With r2SCAN meta-GGA, we obtain for Mg at the Σ3 (112)[1$\bar{1}$0] symmetric tilt grain boundary of bcc W (A = 0.74 nm² per solute) (remark: not checked against measurements) a segregation energy to the free surface, referenced to a substitutional solute in bulk W, most favourable site on either fracture surface (negative favours segregation) of -2.18 eV.